Simulation summary

ordered Si₀.₂₅Ge₀.₇₅O₂ (space group Immm)
functional: PET-OMAD-S (machine-learned potential)
polycrystalline transverse sound velocity: 4.942 km s⁻¹
Debye temperature from elastic wave velocities: 785.1 K

B₂NP (space group P4̄m2)
functional: HSE03
theoretical bandgap: 1.06 eV